crystal	symmetry	functional	mean distance from the Pt site to its 2 nearest neighbours [Å]
HfZrPtP	P2_1/m	PBE	2.529